| Formula | Space group | System | Functional | Remark | Result |
|---|---|---|---|---|---|
| monoclinic HfO2 | P21/c | Nb on Hf's site next to S on O's site, charge 0, spin 1/2, on the O site with 3 Hf at a mean 2.08 Å, about C1 symmetry, nucleus: O with 1 Nb at 2.11 Å and 3 Hf at 2.15 to 2.24 Å, 2.11 Å from the atom with the most spin, the lower in isotropic coupling's size of 2 such | DD-PBE0 on HSE06 geometries | - | ¹⁷O A_iso -0.49 MHz; anisotropic ¹⁷O hyperfine coupling constant b (A∥ = a + 2b) -3.00 MHz; ¹⁷O nuclear quadrupole coupling e²Qq/h 1.00 MHz; atomic spin population (Voronoi partitioning) 0.022 electrons |
| α-cristobalite SiO₂(101) with a single-silanol density of 4.9 nm⁻² | - | reaction O-AlMe(OiPr)* + NH3 → O-AlMe(NH2)* + iPrOH (co-reactant's ligand exchange; following O-H* + AlMe2(OiPr) → O-AlMe(OiPr)* + CH4; the grafted Al is bonded to one O and one OH of the surface), 1.63 nm² supercell | rev-vdW-DF2//r²SCAN+rVV10 | r2SCAN+rVV10 missed its lab check on barriers | activation energy from the adsorbed state 0.63 eV; relative energy of the TS (separated reactants = 0) -0.15 eV; activation barrier for the reverse reaction, starting from the adsorbed products 0.02 eV |